| crystal | space group | method | ΔEf [eV atom⁻¹] |
|---|---|---|---|
| RbMgBi | P4/nmm | r2SCAN+rVV10 | -0.62 |